Simulation summary

Task: estimate the DFT (PBEsol) result for a neutral Pt vacancy in La4PtZn3 [P4/mmm] (32-atom cell).
Answer: density of states within about 0.4 eV of the Fermi level 0.942 states/eV per atom

Task: estimate the r2SCAN meta-GGA result for trigonal Ti6CoS2 [P31m, trigonal].
Answer: density of states within about 0.4 eV of the Fermi level 0.680 states/eV per atom

Q: What does DFT (PBEsol) give for Ti5NbAl6 [Immm]?
A: The density of states within about 0.4 eV of the Fermi level is 0.801 states/eV per atom.

Q: What does r²SCAN+SOC give for Hg substituting for Au in Pd2AuZn [P4/mmm] (1 in 8)?
A: The density of states within about 0.4 eV of the Fermi level is 0.256 states/eV per atom.

Task: estimate the DFT (PBEsol) result for substitutional molybdenum on the vanadium site in cubic V6WSi [Pm-3, cubic] (sublattice concentration 1/24).
Answer: density of states within about 0.4 eV of the Fermi level 0.896 states/eV per atom

Q: What does HSE06 hybrid DFT give for substitutional sulfur on the selenium site in tetragonal Y5NiSe4 [I4/m, tetragonal] (sublattice concentration 1/12)?
A: The density of states within about 0.4 eV of the Fermi level is 0.444 states/eV per atom.

Q: What does r²SCAN+SOC give for substitutional magnesium on the bismuth site in orthorhombic Sc4ZrNi2Bi [Fmmm, orthorhombic] (sublattice concentration 1/4)?
A: The density of states within about 0.4 eV of the Fermi level is 1.002 states/eV per atom.

Q: What does HSEsol give for substitutional bismuth on the copper site in rhombohedral LaCuO3 [R-3c, rhombohedral] (sublattice concentration 1/8) (remark: doubtful: the cells may differ in a second way, such as a distortion that only some of them made, so their differences needn't come from the stated change)?
A: The density of states within about 0.4 eV of the Fermi level is 0.068 states/eV per atom.

Q: What does HSE06 hybrid DFT give for a neutral Co vacancy in CaCoPdGe2 [I-4m2] (25-atom cell)?
A: The density of states within about 0.4 eV of the Fermi level is 0.369 states/eV per atom, the spin polarisation near the Fermi level is 2.81 %, the net spin moment of the cell is 6.146 μB and the largest spin moment on one atom is 1.802 μB.

Q: What does HSE06 hybrid DFT give for a neutral arsenic vacancy in tetragonal Cs2Cd2AsBi [P4mm, tetragonal] (calculated in a cell of 24 atoms)?
A: The density of states within about 0.4 eV of the Fermi level is 0.148 states/eV per atom.

Task: estimate the r²SCAN+D3(BJ)-ATM result for monoclinic BaAuO2 [C2/m, monoclinic].
Answer: density of states within about 0.4 eV of the Fermi level 1.109 states/eV per atom

Task: estimate the DFT (PBEsol) result for tetragonal Ta4N5 [I4/m, tetragonal].
Answer: density of states within about 0.4 eV of the Fermi level 0.193 states/eV per atom

Task: estimate the HSE06 hybrid DFT result for orthorhombic Gd3Pd3Cd2Sn [Amm2, orthorhombic].
Answer: density of states within about 0.4 eV of the Fermi level 0.498 states/eV per atom, spin polarisation near the Fermi level 11.57 %, largest spin moment on one atom 7.225 μB and energy of mixing from GdPdSn and GdPdCd in the P-62m structure 8.005 meV/atom

Q: What does MS0 give for substitutional silver on the platinum site (next to 8 Ni and 4 Pt) in tetragonal Fe3Pt2Pd2Ni3 [P4mm, tetragonal] (25% Ag doping)?
A: The density of states within about 0.4 eV of the Fermi level is 0.670 states/eV per atom, the spin polarisation near the Fermi level is -51.41 %, the net spin moment of the cell is 25.53 μB and the largest spin moment on one atom is 3.159 μB.

Task: estimate the DFT-LDA result for AlB2-type magnesium diboride.
Answer: density of states within about 0.4 eV of the Fermi level 0.213 states/eV per atom

Task: estimate the r²SCAN+rVV10 result for substitutional cadmium on the copper site in infinite-layer CaCuO2 (25% Cd doping).
Answer: density of states within about 0.4 eV of the Fermi level 0.140 states/eV per atom

Q: What does HSE06 hybrid DFT give for a neutral Zr-on-In antisite in Zr4Au3In [P4/mmm] (32-atom cell)?
A: The density of states within about 0.4 eV of the Fermi level is 0.830 states/eV per atom.

Task: estimate the HISS result for cubic TaIr7 [Fm-3m, cubic].
Answer: density of states within about 0.4 eV of the Fermi level 0.509 states/eV per atom

Q: What does DFT (PBEsol) give for orthorhombic RhCo5Ir3 [Imm2, orthorhombic] (remark: doubtful)?
A: The density of states within about 0.4 eV of the Fermi level is 1.457 states/eV per atom, the spin polarisation near the Fermi level is -1.45 %, the largest spin moment on one atom is 0.950 μB and the energy of mixing from RhCo8 and RhIr8 in the I4/mmm structure is 16.50 meV/atom.

Q: What does r2SCAN meta-GGA give for substitutional copper on the gold site in tetragonal Hf5Co2Au [I4/mcm, tetragonal] (sublattice concentration 1/4)?
A: The density of states within about 0.4 eV of the Fermi level is 0.847 states/eV per atom.

Task: estimate the DFT-LDA result for a neutral Sr vacancy (12-fold site) in Sr4Zn [Pm-3m] (35-atom cell).
Answer: density of states within about 0.4 eV of the Fermi level 0.985 states/eV per atom

Q: What does rMS-RPBEl give for tetragonal Ba2CaMg3 [P4/mmm, tetragonal]?
A: The density of states within about 0.4 eV of the Fermi level is 0.942 states/eV per atom.

Q: What does vdW-DF-cx give for triclinic WVS2Se2 [P1, triclinic]?
A: The density of states within about 0.4 eV of the Fermi level is 0.540 states/eV per atom.

Task: estimate the r2SCAN meta-GGA result for a neutral bromine vacancy (site 1 of 2) in tetragonal Rb2WClBr5 [I4mm, tetragonal] (calculated in a cell of 36 atoms) (remark: doubtful: a missing or small moment may come from starting with too little spin, or none).
Answer: density of states within about 0.4 eV of the Fermi level 0.850 states/eV per atom

Task: estimate the r2SCAN meta-GGA result for monoclinic AgAl [C2/m, monoclinic].
Answer: density of states within about 0.4 eV of the Fermi level 0.245 states/eV per atom

Task: estimate the optB88-vdW result for substitutional platinum on the nickel site in tetragonal Ru2NiB2 [P4/mbm, tetragonal] (sublattice concentration 1/8).
Answer: density of states within about 0.4 eV of the Fermi level 0.660 states/eV per atom

Task: estimate the DFT (PBEsol) result for cubic BaInBi4 [F-43m, cubic] (remark: doubtful).
Answer: density of states within about 0.4 eV of the Fermi level 0.552 states/eV per atom

Task: estimate the DFT (PBEsol) result for Ti6PtSn [Pm-3].
Answer: density of states within about 0.4 eV of the Fermi level 1.167 states/eV per atom

Task: estimate the DFT (PBEsol) result for substitutional nickel on the zinc site (site 2 of 3) in orthorhombic Ba2Zn4AlSn3 [C222, orthorhombic] (sublattice concentration 1/12).
Answer: density of states within about 0.4 eV of the Fermi level 0.356 states/eV per atom

Q: What does DFT (PBEsol) give for monoclinic Sc4BiAs2 [P2_1/m, monoclinic]?
A: The density of states within about 0.4 eV of the Fermi level is 0.640 states/eV per atom.

Q: What does HSE06 hybrid DFT give for monoclinic Ge2Te [P2_1/m, monoclinic]?
A: The density of states within about 0.4 eV of the Fermi level is 0.110 states/eV per atom.

Q: What does DFT (PBEsol) give for substitutional indium on the silicon site (site 2 of 2) in tetragonal YSi3 [I4/mmm, tetragonal] (sublattice concentration 1/24)?
A: The density of states within about 0.4 eV of the Fermi level is 0.379 states/eV per atom.